{"formula": "Sc₂InN", "sg": "P6₃/mmc, #194", "case": "temperature: 750", "xc": "Boltzmann equation in the hybrid HSE06", "remark": "without scattering by electrons; metallic, and in good metals electrons carry most of the heat; the lattice part leaves out scattering by electrons, so may be too high", "mean lattice thermal conductivity at 750 K by the Boltzmann equation in HSE06 [W/(m K)]": 3.85, "lattice thermal conductivity in its worst direction at 750 K by the Boltzmann equation in HSE06 [W/(m K)]": 2.87, "ratio of the best direction's lattice thermal conductivity to the worst's at 750 K by the Boltzmann equation in HSE06": 1.51}
{"formula": "(221) Nb₃Si₂ surface", "sg": "P4/mbm, #127", "xc": "DFT-r2SCAN", "surface energy [J/m²]": 2.22}
{"formula": "MgZnS₂", "sg": "Pna2₁, #33", "xc": "an independent-particle absorption spectrum (r²SCAN, shifted to HSE06's gap)", "calculated height of the onset of absorption above the band gap [eV]": 0.03, "birefringence at 589 nm": 0.013, "refractive index at 589 nm": 2.19}
{"formula": "La2BiO2", "sg": "I4/mmm", "xc": "DFT-r2SCAN", "contrast of the reflectance between polarisations at 555 nm [points]": 24}
{"formula": "V4O7", "sg": "P-1", "xc": "HSEsol", "largest atomic moment [μB]": 1.39, "magnetisation [T]": 0.65, "lead of parallel spins over the best other order [meV per magnetic atom]": 7}
{"formula": "calcium cyanamide", "sg": "R3̄m, #166", "xc": "optB86b-vdW", "density [g/cm³]": 2.32, "energy above competing phases [meV/atom]": -409, "experiment": "density = 2.29 g/cm³ (hexagonal, 298 K)"}
{"formula": "Mo2O3", "sg": "R-3c", "xc": "Boltzmann equation in the hybrid HSE06", "share of the lattice thermal conductivity that is tunnelling between modes at 300 K by the Boltzmann equation in HSE06 [%]": 0.48, "mean width of the phonons, as a share of their frequency, in HSE06 at 300 K [%]": 0.4}
{"formula": "Pm₃Er", "sg": "P6₃/mmc, #194", "xc": "r²SCAN, Reuss's bound at 300 K", "Reuss bulk modulus at 300 K by r2SCAN [GPa]": 34.8}
{"formula": "YCoC2", "sg": "Amm2", "xc": "DFT-r2SCAN", "density [g/cm³]": 5.98, "energy above competing phases [meV/atom]": 5, "cohesive energy [eV/atom]": 6.40, "states at Fermi level [per eV per atom]": 0.35}
{"formula": "InAlO₃", "sg": "P6₃/mmc, #194", "xc": "an optimally tuned hybrid (PBE-based)", "tuned share of exact exchange at short range [%]": 32.1, "spread of the Wannier function that it's tuned on [Å²]": 0.97}
{"formula": "NaMnCl4", "sg": "C2/c", "xc": "r²SCAN+rVV10", "volume [Å³ per atom]": 23.4}
{"formula": "(011̄5) Fe₆Co surface", "sg": "R3̄m, #166", "xc": "DFT-r2SCAN", "work function [eV]": 3.83}